Calculated properties

Task: estimate the DFT (PBEsol) result for Ti2NbAl3 (Cmmm) (remark: without LO-TO splitting).
Answer: maximum zone-center phonon frequency (no LO-TO splitting) 320 cm^-1